Computed values

Crystal  Symmetry  Method  Result
PdTa2Se6  C2/m  GGA-PBE  ρ_calc 6.75 g/cm³; E_compound − E_competing phases -16 meV atom⁻¹; cohesive energy (E_coh) 4.67 eV atom⁻¹; DOS(E_F) 0.16 per eV per atom
K2UO4  I4/mmm  r²SCAN  ρ_calc 5.08 g/cm³; E_compound − E_competing phases -65 meV atom⁻¹; cohesive energy (E_coh) 5.50 eV atom⁻¹
Tl2PdSnSe4  I4/mcm  r2SCAN+rVV10  ρ_calc 7.31 g/cm³; E_compound − E_competing phases 16 meV atom⁻¹; cohesive energy (E_coh) 3.38 eV atom⁻¹
CaZrCoSi  P4/nmm  r²SCAN  ρ_calc 4.12 g/cm³; E_compound − E_competing phases 63 meV atom⁻¹; cohesive energy (E_coh) 4.84 eV atom⁻¹; DOS(E_F) 0.52 per eV per atom
CaBe2N2  I4/mcm  GGA-PBE  ρ_calc 2.68 g/cm³; E_compound − E_competing phases -82 meV atom⁻¹; cohesive energy (E_coh) 5.07 eV atom⁻¹
Tl4Ba3O5  R-3m  r2SCAN+rVV10  ρ_calc 8.33 g/cm³; cohesive energy (E_coh) 4.29 eV atom⁻¹
Ti4MoAl4  P2/m  r²SCAN  ρ_calc 4.59 g/cm³; cohesive energy (E_coh) 4.69 eV atom⁻¹; DOS(E_F) 0.77 per eV per atom
ErAl3C3  P63/mmc  r²SCAN  ρ_calc 5.48 g/cm³; E_compound − E_competing phases -115 meV atom⁻¹